Simulation summary

According to PBEsol on HSE06 geometries, an O vacancy (charge 0; 0.6 Å into the amorphous SiO2 from the interface; nearest its centre are Si at 1.3 Å, Hf at 2.1 Å and O at 2.4 Å) in a stack of m-HfO₂(001)/a-SiO₂ heterostructure (remark: atoms' shifts narrowly missed their lab check; one small model of the interface) has a change in initial-state Si 2p binding energy caused by the defect at one atom 1.3 Å from its centre of -0.62 eV, a change in initial-state Hf 4f binding energy caused by the defect at one atom 2.1 Å from its centre of 0.18 eV, a change in initial-state O 1s binding energy caused by the defect at one atom 2.4 Å from its centre of -0.38 eV, a change in initial-state O 1s binding energy caused by the defect at one atom 2.5 Å from its centre of 0.19 eV, a change in initial-state O 1s binding energy caused by the defect at one atom 2.6 Å from its centre of 0.07 eV and a defect-induced O 1s BE shift without final-state effects (one atom 2.7 Å from the defect center, 3rd highest signed value of the 3 site types there) of -0.36 eV. At the HSE06-D3(BJ) on r2SCAN+rVV10 geometries level, one nitrogen atom on free-standing monolayer hexagonal BN with a 21.8° tilt boundary made of pentagons and heptagons, with B–B bonds (binding site reached from the upper side, the two sides of the relaxed defect differing) (remark: the gap may be that of the cell's other boundary) shows a theoretical Γ-point energy gap E_g in a supercell with 96 sheet atoms of 2.60 eV. According to rev-vdW-DF2//r2SCAN+rVV10, the reaction Bi(CH3)3(g) → Bi(CH3)2* + CH3* (dissociative adsorption; Bi(CH3)2 goes to the Sb atom and CH3 to the Ga atom) at two bonded surface atoms (bare Ga and bare Sb) on unpassivated clean GaSb(110) surface (lateral cell area of 1.58 nm²) (remark: not checked against measurements) has an adsorption energy before reaction, E(adsorbed) − E(separated) of -0.68 eV and a product energy referenced to the separated reactants of -1.29 eV. At the r2SCAN-D4/SMD//B3LYP-D4 level, the aqueous cleavage of the Si-Si bond of SiH2F-SiH3 (a cluster model of silicon) by HF2⁻ with NH4⁺ (3 further explicit waters, etchant at 1 mol/L, its parts already together, associative path) (remark: this method missed its lab check; the change with temperature is unreliable) shows a log10 k (Eyring, per bond, k in s⁻¹, 80 °C, 1 M preassociated etchant) of 1.0. According to rev-vdW-DF2, the reaction Ni(dmap)* → Ni* + dmap* on Ni/Si-terminated NiSi(010) (axes b < a < c) (dmap: 1-dimethylamino-2-propoxide) (remark: this method puts whole depositions too far uphill) has a reaction energy relative to isolated adsorbed species, without coadsorbate interactions of 0.24 eV. At the DD-PBE0 on r2SCAN geometries level, an additional iridium atom in the amorphous Ta₂O₅ matrix (charge q = +3, average of all cells) (remark: not checked against measurements; a learned potential made the glass; may be too low, as a lower state was found) shows an E_m for migration 10 Å away from the lowest-energy site of 2.84 eV. According to DFT-r2SCAN, a Ga atom (with a share of the trapped electrons; neighbours O at 1.91, 1.93 and 2.00 Å; nearest metal Zn at 2.47 Å; 1.42 Å from the defect) at an O vacancy (charge 0; the missing O was bonded to 1 Ga and 3 Zn; nearest metals Ga at 1.4 Å, Zn at 2.0 Å, Zn at 2.4 Å, Zn at 2.5 Å and Ga at 3.4 Å) in amorphous Ga-Zn mixed oxide with a molar Ga-to-Zn ratio of 1:2 (remark: a learned potential made the glass; includes a lasting rearrangement of the glass) has a change in s-orbital occupation in the atomic sphere relative to the same atom in the defect-free structure of 0.13. According to ωB97M-V with measured sublimation enthalpies and rev-vdW-DF2's formation energy of the solid, the reaction Ni(dmap)2(g) + 4 SiH3Cl(g) → NiSi2(s) + Hdmap(g) + CH3N(CH3)CH2C(CH3)O(g) + 2 SiH2Cl2(g) + 4 H2(g) (Hdmap: 1-dimethylamino-2-propanol, dmap: 1-dimethylamino-2-propoxide) (remark: this method missed its lab check) has a change in enthalpy on reaction, ΔH, at 298 K of -1.60 eV. At the transition-state theory on HSE06-D3(BJ)//r2SCAN+rVV10 level, the etch step HF(g) → F (on 1 W) + H (on 1 O) (HF splitting its H-F bond, starting over W and O) on pristine monoclinic WO₃(001) (A = 1.08 nm² per surface cell) (remark: not checked against measurements) shows a log10 of the reaction rate per free site (s⁻¹) from the gas at 1 Torr and 250 °C of 4.7, a log10 of the reaction rate per free site (s⁻¹) from the gas at 1 Torr and 600 °C of 3.5, a log10 of the rate constant (s⁻¹) from the adsorbed state at 25 °C of 9.2, a log10 of the rate constant (s⁻¹) from the adsorbed state at 250 °C of 10.6 and a log10 of the rate constant (s⁻¹) from the adsorbed state at 600 °C of 11.3. According to ωB97M-V//ωB97X-D3(BJ), the gas-phase protolysis Cu(hfac)(cod) + HCl → Cu(cod)Cl + Hhfac (Hhfac: hexafluoroacetylacetone (enol), cod: 1,5-cyclooctadiene, hfac: hexafluoroacetylacetonate) (remark: this method missed its lab check on transition metals' reaction enthalpies) has a H(products) − H(reactants) at 298 K of 21.2 kJ mol⁻¹, a reaction Gibbs energy Δ_rG at 100 °C and 1 bar of 1.2 kJ mol⁻¹, a reaction Gibbs energy Δ_rG at 200 °C and 1 bar of -4.4 kJ mol⁻¹, a reaction Gibbs energy Δ_rG at 300 °C and 1 bar of -9.9 kJ mol⁻¹ and a reaction Gibbs energy Δ_rG at 400 °C and 1 bar of -15.3 kJ mol⁻¹. According to RPBE on r2SCAN+rVV10 geometries, a shorted ZrO₂-based FeCAP (Pca21 phase, (001) orientation) with CoSi₂(001) electrodes terminated by cobalt (8 cation planes thick, fluorite-type CoSi2 strained to fit the film, abrupt single-domain model, polarization counted from cubic fluorite, polarized from bottom to top, with one O moved from the film's outermost layer into the electrode at the bottom interface, one per 53 Å², neutral cell) (remark: the same calculation in r2SCAN+rVV10 missed its lab check) has an energy change on moving that oxygen atom into the electrode of 2.76 eV. According to DFT-r2SCAN, N on O's site in HfO2 (Pca21) (on the O site with 4 Hf neighbours at a mean 2.18 Å, net spin 0 μB at charge +7 and 1 μB at charge +6) (remark: it has rearranged away from the named sites; one charge is never the lowest (negative U); an unsure charge correction; a lower structure may be missing) has a ΔQ (+7/+6) of 7.28 amu^½ Å and a largest single-atom relaxation between charge states +7 and +6 of 0.80 angstrom. According to rev-vdW-DF2, an ordered monolayer of the carboxylic acid C7H6O2 (R-COOH → RCOO* + ½ H2, R = phenyl) on bare Ir(111) (4.49 molecules per nm², 2 per cell) (remark: not checked against measurements; a thicker slab probably binds a little more strongly) has a grafting energy per molecule from the vapour onto the ungrafted surface (favourable when negative) of -1.09 eV and a monolayer formation energy per unit area from the uncoated surface and the gas (negative if favourable) of -4.9 eV/nm². At the HSE06 on r2SCAN+rVV10 geometries level, B1-phase AlN with Be occupying 8.33% and Ge occupying 8.33% of cation sites (stress-free, Al₄₀Be₄Ge₄N₄₈ SQS supercell, one configuration) (remark: not checked against measurements) shows a highest occupied level relative to that of the wurtzite phase, aligned at the anions of 0.52 eV and a CBM relative to wurtzite CBM (aligned at the anions) of 0.09 eV. At the ωB97X-D3(BJ) level, gas-phase silyl group transfer between Nb(CH₃)₃Cl₂ and Si₂H₆ producing Nb(SiH₃)(CH₃)₂Cl₂ and SiH₃CH₃ shows a reaction entropy ΔS_r (298 K, 1 bar) of -9.2 J/(mol K) and a vibrational zero-point term in Δ_rH of 8.1 kJ mol⁻¹. At the DFT-HSE06 level, C on B's site next to Mg on B's site in h-BN (P63/mmc) (at the measured lattice, charge +1, spin 1/2, about C1 symmetry, nucleus: N with 3 B at 1.44 to 1.45 Å, 2.41 Å from the atom with the most spin) shows a ¹⁴N principal hyperfine coupling constant (smallest in magnitude) of 4.54 MHz, an intermediate-magnitude principal value of the ¹⁴N hyperfine tensor of 4.72 MHz, a principal ¹⁴N hyperfine coupling constant of largest magnitude of 11.3 MHz and a core contribution to A_iso(¹⁴N) of -2.03 MHz.